Calculated properties

Within rSCAN, HfIn2SiO7 (space group Cm) (remark: doubtful: it includes the strain energy of another functional's geometry) is found to have a mixing enthalpy with respect to C2/m In2Hf2O7 and C2/m In2Si2O7 of 4.687 meV/atom.